First-principles data

formula; system; functional; shortest Zn–Al interatomic distance [Å]; minimum Zn–Zn separation [Å]; normal expansion relative to the clean grain boundary [Å]
Zn at the symmetric Σ11 (113)[1-10] tilt GB in face-centered cubic Al; substituting for Al, 7.56 solute atoms per nm²; DFT (r2SCAN); 2.61; 2.82; -0.01